Calculated properties

| crystal | system | functional | remark | manganese-55 hyperfine tensor eigenvalue closest to zero [MHz] | ⁵⁵Mn principal HFCC Aii (intermediate in magnitude) [MHz] | ⁵⁵Mn hyperfine matrix eigenvalue with the largest absolute value [MHz] | core contribution to the isotropic hyperfine coupling A_iso(⁵⁵Mn) [MHz] |
|---|---|---|---|---|---|---|---|
| hexagonal lanthanum sesquioxide | manganese on the lanthanum site, charge -1, spin 5/2, about C3v symmetry, nucleus: Mn with 4 O at 2.08 to 2.15 Å, part of the defect and with the most spin | HSE06 | transition-metal guests' couplings missed their lab check; the orbital term is left out, and may be large | -116 | -116 | -121 | -233 |
| gallium mononitride | complex formed by arsenic on the nitrogen site and manganese on the gallium site, charge +1, spin 3/2, about Cs symmetry, nucleus: Mn with 3 N at 1.89 to 1.90 Å and 1 As at 2.28 Å, part of the defect and with the most spin | HSE06 | transition-metal guests' couplings missed their lab check; the orbital term is left out, and may be large | -57.4 | -59.7 | -80.6 | -264 |
| aluminium nitride | manganese on the aluminum site, charge 0, spin 2, about C3v symmetry, nucleus: Mn with 4 N at 1.91 to 1.99 Å, part of the defect and with the most spin | HSE06 | transition-metal guests' couplings missed their lab check; the orbital term is left out, and may be large | -69.1 | -69.1 | -165 | -233 |